DFT results

missing O atom near the interface of amorphous Al2O3 with amorphous InGaZnO4, 1.6 Å into the amorphous InGaZnO4 from interface 2, total charge 0, reaction: the O vacancy + H2 → 2 H on its cations; r2SCAN+rVV10 + transition-state theory with a kT/h prefactor (remark: one path at one site in one model; not checked against measurements); log10 k_f (k_f in s⁻¹, ZPE-corrected) at 125 °C: -0.6; log10 k_f (k_f in s⁻¹, ZPE-corrected) at 400 °C: 5.1; log10 of the ZPE-corrected reverse rate constant in s⁻¹ at 125 °C: 2.0; log10 of the ZPE-corrected reverse rate constant in s⁻¹ at 400 °C: 6.7
gaseous ScCl2(NHMe), name: dichloro(methylamido)scandium; binary-encounter-Bethe (BEB) theory on Hartree-Fock orbitals with an ωB97M-V threshold (remark: not checked against measurements; Hartree-Fock's electronic state may differ from DFT's); total EI cross section (70 eV): 14.5 Å²; total EI cross section (100 eV): 14.1 Å²; total EI cross section (200 eV): 11.1 Å²; total EI cross section (500 eV): 6.50 Å²; total EI cross section (1000 eV): 3.93 Å²
an isolated pair of neutral Si and S atoms, lowest electronic state found, head-on collision, by centre-of-mass energy; scalar-relativistic r2SCAN (remark: not checked against measurements); distance of closest approach at 1 eV: 1.468 Å; distance of closest approach at 3 eV: 1.428 Å; distance of closest approach at 10 eV: 1.324 Å; distance of closest approach at 30 eV: 1.154 Å; distance of closest approach at 100 eV: 0.875 Å; distance of closest approach at 300 eV: 0.625 Å
an isolated pair of neutral H and Ni atoms, lowest electronic state found; scalar-relativistic r2SCAN; energy of the next electron configuration found above the lowest at 0.9 Å separation: 0.66 eV; energy of the next electron configuration found above the lowest at 1 Å separation: 0.61 eV; energy of the next electron configuration found above the lowest at 1.1 Å separation: 0.56 eV; energy of the next electron configuration found above the lowest at 1.2 Å separation: 0.51 eV
bare Co(0001) surface, reaction SiMe3(NMe2) → C5H14NSi* + H* (by C-H scission; SiMe3(NMe2) = (dimethylamino)trimethylsilane), surface cell area 0.84 nm², p = 10 Pa; transition-state theory on optB88-vdW//r2SCAN+rVV10 (remark: r2SCAN+rVV10 missed its lab check on sticking probabilities); Arrhenius E_a of the reaction from the adsorbed state at 250 °C: 0.49 eV; log10 of the rate constant from the adsorbed state in s⁻¹ at 250 °C: 9.1; decadic logarithm of the reverse reaction rate constant, k in s⁻¹, at 250 °C: 8.3; log10 γ (γ = reaction probability per collision) at 250 °C: -0.8
amorphous TiO2 surface bearing 4.1 OH groups per nm², ethanol adsorbed, A = 1.46 nm² per cell; transition-state theory on optB88-vdW//r2SCAN+rVV10 (remark: not checked against measurements; one patch of a glass that a learned potential made); Arrhenius parameter E_a of molecular desorption at 250 °C: 1.05 eV; lg(k_des/s⁻¹), molecular desorption, T = 150 °C: 5.1; lg(k_des/s⁻¹), molecular desorption, T = 250 °C: 7.5; lg(k_des/s⁻¹), molecular desorption, T = 350 °C: 9.2; lg(k_des/s⁻¹), molecular desorption, T = 450 °C: 10.3
SiO2/Si(001) interface (model 3), Si dangling bond (backed by three Si, a centre of the Pb family) near the interface, 0.9 Å into the Si from interface 1, total charge 0, reaction: Si• + H2 → Si-H + H; r2SCAN+rVV10 (remark: one path at one site in one model; the released atom ends up bonded, not free; the same calculation in HSE06 missed its lab check); forward energy barrier: 1.14 eV; reverse reaction barrier: 0.65 eV; reaction energy: 0.48 eV
wurtzite GaN (P63mc, No. 186), F–vacancy defect pair (F_{N}–V_{Ga}), charge 0, spin 1/2, about C1 symmetry, nucleus: F with 3 Ga at 2.06 to 2.11 Å, part of the defect, 3.62 Å from the atom with the most spin; r2SCAN on HSE06 geometries; site spin magnetisation (Voronoi-cell integration): 0.000 electrons
wurtzite CoO(0001) with 5.7 bridging OH per nm² (a model of native cobalt oxide), reaction MoCl5 → MoCl4* + Cl*, A = 1.40 nm² per cell; r2SCAN+rVV10 (remark: this method missed its lab check on barriers; a higher saddle may lie on the way; a lower path may exist; other bonds change too); saddle-point energy relative to the isolated reactants: -4.08 eV
low-cristobalite SiO2(101) (single-silanol coverage: 4.9 nm⁻²), band of the Si-O stretch of OH bonded to Si (mixed with the motion of the slab's own bonds; the lower in wavenumber of 2 such; one mode per cell) at the reacting site after the step O-H* + Hf(MeCp)2Me(OMe) → O-Hf(MeCp)2(OMe)* + CH4, in-plane cell area of 1.6 nm²; PBEsol (remark: not checked against measurements; the product may have lower forms; rough, from few k-points); in-plane IR intensity per cell (x + y): 16 km/mol
aluminum (111) surface, bare before adsorption, with 1.2 × 10¹⁴ O atoms/cm² adsorbed, reaction H2O(g) → O(surface) + H2(g), surface area of 0.83 nm² per cell; RPBE//r2SCAN+rVV10 (remark: r2SCAN+rVV10 missed its lab check); mean reaction energy between zero coverage and this coverage: -1.49 eV
interstitial B at the NiAl(110)/Ru(0001) coincidence interface, Γ = 1/0.93 atoms/nm², 8:15 interface supercell, twisted by 30°, Ru lattice strained -0.2% and -2.2%; r2SCAN (remark: this method missed its lab check; an idealized interface, with no sites tried inside the Ru; the conductor would break within itself first); effect of solute on work of separation, per solute atom, Rice-Wang (positive = cohesion-enhancing, negative = embrittling), NiAl-side fracture surface carrying the solute: 0.81 eV; solute-induced change in the work of separation per unit area, with the solute left on the NiAl fracture surface: 0.14 J m-2
gas-phase formation of In(NH2NH)(CH3)2 and CH4 from In(CH3)3 and N2H4 by protonolysis; transition-state theory with Eckart tunneling on ωB97M-V//ωB97X-D3(BJ) (remark: this method missed its lab check on rates); log10 of the reaction efficiency k/k_coll at 100 °C in the high-pressure limit: -14.1; log10 of the reaction efficiency k/k_coll at 200 °C in the high-pressure limit: -12.4; log10 of the reaction efficiency k/k_coll at 300 °C in the high-pressure limit: -11.1; log10 of the reaction efficiency k/k_coll at 400 °C in the high-pressure limit: -10.1
monoclinic Ga2O3, Li on the Ga site, charge -2, on the Ga site with 6 O at 1.94 to 2.07 Å, atom: O with 2 Ga at 1.79 to 1.87 Å and 1 Li at 2.03 Å, 2.0 Å from the defect; HSE06 ΔSCF on r2SCAN geometries (remark: such values missed their lab check); O 1s XPS chemical shift vs. the equivalent site in the defect-free crystal: -1.67 eV; O 1s binding energy minus its site-averaged value in the defect-free lattice: -1.90 eV
the gas-phase reaction Al(EtCp) → Al + EtCp; ωB97M-V//PBE0-D3(BJ) (remark: not checked against measurements); enthalpy change for the reaction at 298 K: 393.3 kJ mol⁻¹
surface-fluorinated monoclinic HfO2(-111) (F coverage: 18.3 atoms/nm²), ligand transfer F* + TiCl4 → Cl* + TiFCl3, which hands Cl to a top Hf atom (originally bonded to 5 F and 3 O; already with 1 Cl in place of as many F), surface area of 1.31 nm² per cell; HSE06-D3(BJ)//r2SCAN+rVV10 (remark: not checked against measurements; the ligand ends on another atom; the starting surface has a lower form; the surface is metastable, as it has a lower form); net reaction energy including product desorption, relative to the separated reactants: -0.01 eV; E_des(product): 0.34 eV
otherwise H-covered Ge(110), reaction Cl* + H* → HCl(g) (recombinative desorption) at two bonded surface atoms (Ge-Cl and Ge-H), 1.36 nm² cell; HSE06-D3(BJ)//r2SCAN+rVV10 with a ωB97M-V cluster correction (remark: not checked against measurements); E_rxn to fully separated products: 2.19 eV; reaction energy with products still adsorbed: 1.87 eV; energy required to desorb the gaseous product: 0.32 eV
4H-SiC, Pb on the Si site, 4H, hexagonal silicon site, neutral charge state; r2SCAN + T-matrix (remark: not checked against measurements); phonon frequency at the scattering resonance: 3.4 THz
tetragonal (P42/nmc) ZrO2 with Mg on 3.12% of the cation sites and compensating vacancies on 1.56% of the O sites, clamped to the polar phase's (111) plane at -2% biaxial strain, in its own lowest orientation, one quasi-random Zr31MgO63 cell; r2SCAN+rVV10; Mg effective coordination number: 5.4; mean bond length of magnesium atoms: 2.106 Å; Zr effective coordination number: 6.7; mean bond length of zirconium atoms: 2.148 Å; O effective coordination number: 3.4; mean bond length of oxygen atoms: 2.147 Å
the reaction SiHCl2* → SiHCl* + Cl* on Si-terminated NbSi2(10-12); r2SCAN+rVV10//rev-vdW-DF2 (remark: not checked against measurements); ΔE_r (each adsorbed species calculated separately): -0.69 eV
a-In-Zn-O (cation ratio In:Zn = 1:3), In atom (bonded to 6 O; 3.31 Å from the defect) at interstitial H (charge -1; as H on metal; nearest metals Zn at 1.6 Å, Zn at 1.7 Å, Zn at 2.6 Å, Zn at 2.6 Å and Zn at 2.8 Å); HSE06 on r2SCAN geometries (remark: such values missed their lab check, which had only other elements; a learned potential made the glass; usually not the lowest form at this charge; includes a lasting rearrangement of the glass); nuclear quadrupole interaction constant C_Q(¹¹⁵In): 148 MHz
the gas-phase dissociative electron attachment e⁻ + Ru(CO)(PH3) → Ru(PH3)⁻ + CO; CCSD(T)//ωB97X-D3(BJ) (remark: not checked against measurements; a ground state's spin is unsure); thermochemical onset at 0 K: 1.32 eV
pristine Ru(0001), Cl atom (in ClIn; bonded to In) of reacted InCl3 (split into ClIn (on Ru) and 2 × Cl (on Ru)), surface coverage 0.99 nm⁻²; RPBE ΔSCF on r2SCAN+rVV10 geometries (remark: not checked against measurements; other products may be lower; a charge-transfer final state, so the main line may lie higher); Cl 2p3/2 core-electron binding energy shift (ΔCEBE) relative to Cl bound to In in an isolated InCl3 molecule once the adsorbate-free substrate's work function is added: -2.86 eV
gas-phase dissociative electron attachment e⁻ + ZnMe(SiH3) → ZnMe⁻ + SiH3; CCSD(T)//ωB97X-D3(BJ) (remark: not checked against measurements); thermochemical onset at 0 K: 2.17 eV
Er-doped wurtzite GaN with Er on 16.7% of cation sites, stress-free, Ga40Er8N48 SQS supercell, one configuration, monodomain; r2SCAN+rVV10 (remark: this method missed its lab check); piezoelectric charge constant d33: 7.0 pm/V; piezoelectric charge constant d31: -3.2 pm/V; piezoelectric charge constant d15: -4.2 pm/V; film piezoelectric modulus d33,f under substrate clamping, along c: 4.49 pm/V
the reactant complex of the gas-phase abstraction Hf(N(CH3)2)4 + H → Hf(CH3NCH2)(N(CH3)2)3 + H2, doublet; ωB97X-D3(BJ); distance between the C and H atoms whose bond is broken in the reaction: 1.10 Å; MBO(C–H) for the bond broken during the reaction: 0.95; H–H distance (bond formed in the reaction): 2.60 Å; H–H Mayer bond order (bond formed in the reaction): 0.00
gas-phase reaction Zr(NMe2)3(OMe) → Zr(NMe2)3 + OMe; a collision-limit estimate on ωB97M(2)//PBE0-D3(BJ) (remark: not checked against measurements); log₁₀ of the upper-bound high-pressure-limit rate coefficient in s⁻¹ at 200 °C: -35.1; log₁₀ of the upper-bound high-pressure-limit rate coefficient in s⁻¹ at 300 °C: -25.7; log₁₀ of the upper-bound high-pressure-limit rate coefficient in s⁻¹ at 400 °C: -19.1
Se-site C in free-standing 1T-SnSe2 single layer; dielectric-dependent range-separated hybrid r2SCAN (remark: the same atoms are lower as another defect; such values missed their lab check); (+2/+1) charge transition level above the VBM: 0.66 eV; (+2/+1) charge transition level below the CBM: 1.71 eV; charge-state transition energy E(+2/+1) on the absolute vacuum scale: -6.39 eV; (+1/0) charge transition level above the VBM: 1.42 eV; donor ionization energy (+1/0): 0.94 eV; charge-state transition energy E(+1/0) on the absolute vacuum scale: -5.62 eV
bare Ag(111), recoil ejection of Ag from the surface, kick along the outward normal to the Ag atom, which has 9 Ag-Ag bonds to the surface and is outermost, 0.86 nm² cell at 0 K, one trajectory after a recoil of 3.86 eV; r2SCAN molecular dynamics; displacement of Ag along the outward surface normal after 190.77 fs: 3.54 Å; displacement of Ag along the outward surface normal after 244.77 fs: 4.04 Å
the gas-phase dissociation SiH(OMe)2 → SiH(OMe) + OCH3; CCSD(T)//ωB97X-D3(BJ) (remark: not checked against measurements); D_0: 3.33 eV
gaseous BOI, name: iodooxoboron; binary-encounter-Bethe (BEB) theory on Hartree-Fock orbitals with an ωB97M-V threshold (remark: not checked against measurements); peak electron-impact total ionization cross section (TICS): 7.33 Å²; electron energy at the peak of the ionisation cross section: 69 eV
monoclinic ZrO2 (P21/c, No. 14), F–H defect pair (F_{O}–H_{i}), charge 0, at a 3-fold site of O, C1 symmetry, local vibrational mode: the highest of 3; r2SCAN; harm. freq.: 1378 1/cm; harmonic frequency calculated in the 72-atom host supercell with one k-point: 1361 1/cm; ω_harm (defect H → D): 991 1/cm